Simulation summary

r2SCAN+rVV10 gives Pt3Se4Te2 (space group P3m1) (+0.8% strain applied along the [11-20] axis) a density of states within about 0.2 eV of the Fermi energy of 0.294 states/eV per atom.

PBEsol predicts that SnCd4Se2Te3 (space group Cm) (in the SnGe4Se2Te3 lattice) has a density of states within about 0.2 eV of the Fermi energy of 0.142 states/eV per atom.

LDA gives Ca2Ni3P4 (space group P-4m2) a density of states within about 0.2 eV of the Fermi energy of 0.426 states/eV per atom.

v2-sregTM predicts that WGe2 (space group I4/mmm) (+1% uniaxial strain along [110]) has a density of states within about 0.2 eV of the Fermi energy of 0.236 states/eV per atom and an average Fermi velocity of 4.376 10⁵ m/s.

LDA gives CaYIrRh3 (space group R3m) (sheared by +1.2% between the [0001] and [1-100] axes) a density of states within about 0.2 eV of the Fermi energy of 0.860 states/eV per atom.

HSE06 gives MgRh2In (space group Fm-3m) a density of states within about 0.2 eV of the Fermi energy of 0.269 states/eV per atom and an average Fermi velocity of 8.653 10⁵ m/s.

PBEsol gives WRuN (space group P2/m) a density of states within about 0.2 eV of the Fermi energy of 0.513 states/eV per atom, a Voigt–Reuss–Hill shear modulus of 148.5 GPa, a Hill-averaged Young's modulus of 390.1 GPa, a direction-averaged Drude plasma frequency of 4.379 eV, a product of resistivity and electron mean free path, averaged over directions of 11.37 10⁻¹⁶ Ω m² and an isotropic Poisson ratio (VRH) of 0.313.

TM gives Cr3Si-type Mo3Pt a density of states within about 0.2 eV of the Fermi energy of 1.035 states/eV per atom.

MS0 predicts that Rb2PdF5 (space group P4/mmm) has a density of states within about 0.2 eV of the Fermi energy of 0.066 states/eV per atom.

HSE06 gives SnSe3 (space group P4/mmm) (remark: doubtful) a density of states within about 0.2 eV of the Fermi energy of 0.385 states/eV per atom and an average Fermi velocity of 9.131 10⁵ m/s.

HSE06 gives Rh2PdSn (space group I4/mmm) a density of states within about 0.2 eV of the Fermi energy of 0.873 states/eV per atom and an average Fermi velocity of 4.147 10⁵ m/s.

HSE06 predicts that Pd3FeZn2 (space group P4/mmm) (on the lattice of Pd3FeCu2) (remark: doubtful: the run may have ended in a false, metastable or unconverged electronic or spin state) has a density of states within about 0.2 eV of the Fermi energy of 0.389 states/eV per atom and a spin polarization near the Fermi level of -34.21 %.

PBEsol+SOC predicts that CoPt2Cu (space group P4/mmm) has a density of states within about 0.2 eV of the Fermi energy of 0.806 states/eV per atom, a maximum atom-resolved spin moment of 1.942 μ_B and a largest absolute orbital contribution to an atom's magnetic moment of 0.064 μ_B.

r²SCAN gives SrRhCoP2 (space group I-4m2) a density of states within about 0.2 eV of the Fermi energy of 0.714 states/eV per atom.

vdW-DF3-opt1 gives LaAg5 (space group P6/mmm) a density of states within about 0.2 eV of the Fermi energy of 0.621 states/eV per atom.

r²SCAN predicts that SrCdAg5 (space group I-4m2) (remark: doubtful) has a density of states within about 0.2 eV of the Fermi energy of 0.387 states/eV per atom.